Q: What does DFT (PBEsol) give for Sc4Y4As4Bi3Sb (space group R3m)?
A: The K0 is 74 GPa.

Task: estimate the r2SCAN meta-GGA result for a neutral rubidium vacancy defect (Vac_Rb) in rubidium tellurate (Rb2TeO4) (space group I4/mmm) (35-atom cell, from the pure elements).
Answer: formation energy 4.60 eV